{"compound": "4H-silicon carbide", "system": "strained +2.4% in shear between [1-100] and [0001]", "experimental value": "unstrained SiC (4H, P63mc): electron mass 0.36 m_e (conductivity)", "method": "GFN1-xTB (tight binding)", "remark": "doubtful", "mean electron effective mass [m_e]": 0.54}
{"compound": "CdZn3O4", "space_group": "R-3m", "system": "+1% biaxial strain in the (0001) plane", "method": "DFT-PBEsol", "remark": "doubtful: the gap is so narrow that the bands may be inverted", "hole mass (harmonic mean over directions) [m_e]": 0.758}